1. lanthanum nickel borocarbide (LaNi2B2C) (No. 139): r2SCAN cell volume per atom 11.6 A^3/atom